Task: estimate the DFT-r2SCAN result for ThZrCl8 (No. 82).
Answer: electronic permittivity by r2SCAN 4.05

Task: estimate the DFT-r2SCAN result for K2Ge2O5 (No. 146).
Answer: electronic permittivity by r2SCAN 2.76

Task: estimate the DFT-r2SCAN result for LuBr3 (No. 148).
Answer: electronic permittivity by r2SCAN 3.30

Task: estimate the DFT-r2SCAN result for BaB2Se6 (Cmce).
Answer: electronic permittivity by r2SCAN 5.66

Q: What does DFT-r2SCAN give for NaLuW2O8 (P-3m1)?
A: The electronic permittivity by r2SCAN is 3.00.

Task: estimate the DFT-r2SCAN result for Cs2GeIF5 (No. 174).
Answer: electronic permittivity by r2SCAN 2.25

Task: estimate the DFT-r2SCAN result for K4Te2(CO3) (P-3m1).
Answer: electronic permittivity by r2SCAN 3.11

Q: What does DFT-r2SCAN give for KBaNbO4 (No. 12)?
A: The electronic permittivity by r2SCAN is 3.07.

Task: estimate the DFT-r2SCAN result for CuGa2Se3Cl (No. 8).
Answer: electronic permittivity by r2SCAN 6.53

Q: What does DFT-r2SCAN give for KCaF3 (R3c)?
A: The electronic permittivity by r2SCAN is 2.02.

Task: estimate the DFT-r2SCAN result for Ba2OTe (P4/nmm).
Answer: electronic permittivity by r2SCAN 4.84

Q: What does DFT-r2SCAN give for TlLaO2 (No. 166)?
A: The electronic permittivity by r2SCAN is 6.01.

Q: What does DFT-r2SCAN give for Na4CdAs2 (No. 166)?
A: The electronic permittivity by r2SCAN is 5.86.

Task: estimate the DFT-r2SCAN result for Hg2RhTaO6 (R-3).
Answer: electronic permittivity by r2SCAN 8.11

Task: estimate the DFT-r2SCAN result for TlBa2SbO6 (C2/m).
Answer: electronic permittivity by r2SCAN 5.30

Task: estimate the DFT-r2SCAN result for Li2PdTeO6 (R3).
Answer: electronic permittivity by r2SCAN 4.77

Task: estimate the DFT-r2SCAN result for BaSrPI (R3m).
Answer: electronic permittivity by r2SCAN 5.17

Q: What does DFT-r2SCAN give for 2H-AuAlO2 (P63/mmc)?
A: The electronic permittivity by r2SCAN is 7.64.

Task: estimate the DFT-r2SCAN result for SrGaO(BO3) (R3).
Answer: electronic permittivity by r2SCAN 3.19

Task: estimate the DFT-r2SCAN result for Rb2Li14Pb3O14 (No. 71).
Answer: electronic permittivity by r2SCAN 3.47

Q: What does DFT-r2SCAN give for Al3B2P5O20 (No. 1)?
A: The electronic permittivity by r2SCAN is 2.28.

Q: What does DFT-r2SCAN give for ZrIBr (No. 160)?
A: The electronic permittivity by r2SCAN is 10.41.

Task: estimate the DFT-r2SCAN result for KInTe2 (No. 140).
Answer: electronic permittivity by r2SCAN 6.87

Q: What does DFT-r2SCAN give for NaBeAs (P4/nmm)?
A: The electronic permittivity by r2SCAN is 7.26.